Calculated properties

BaSrMgB2S6 (space group Cm), +2% biaxial strain in the (100) plane, other dimensions held; PBEsol (remark: without LO-TO splitting); highest phonon wavenumber at q = 0 (without LO–TO splitting): 846 cm^-1
HfSnS4 (space group I-4); PBEsol (remark: without LO-TO splitting); highest phonon wavenumber at q = 0 (without LO–TO splitting): 375 cm^-1
LaNi2Ga (space group P63/mmc); PBEsol (remark: without LO-TO splitting); highest phonon wavenumber at q = 0 (without LO–TO splitting): 250 cm^-1
WRu3Si4 (space group R3); HSE06 (remark: without LO-TO splitting); highest phonon wavenumber at q = 0 (without LO–TO splitting): 449 cm^-1
ZrSi2 (space group Cmcm), -3% uniaxial strain along [100]; PET-OMat-S (machine-learned potential) (remark: without LO-TO splitting); highest phonon wavenumber at q = 0 (without LO–TO splitting): 433 cm^-1
W5Ag (space group Cmmm), -2% biaxial strain in the (001) plane; MACE-MPA-0 (machine-learned potential) (remark: without LO-TO splitting); highest phonon wavenumber at q = 0 (without LO–TO splitting): 179 cm^-1
In4GaP4Sb (space group Imm2); HSE06 (remark: without LO-TO splitting); highest phonon wavenumber at q = 0 (without LO–TO splitting): 339 cm^-1
C54 TiGe2 (space group Fddd); PET-OMat-S (machine-learned potential) (remark: without LO-TO splitting); highest phonon wavenumber at q = 0 (without LO–TO splitting): 292 cm^-1